First-principles data

Compound  System  Functional  Remark  Work function [eV]
vanadium(IV) sulfide (VS2)  2D sheet, two layers, parallel, S over V  LDA  doubtful  6.31
GeSc2Se2Te2  2D sheet, two layers, parallel, Se over Te  rev-vdW-DF2  doubtful  5.41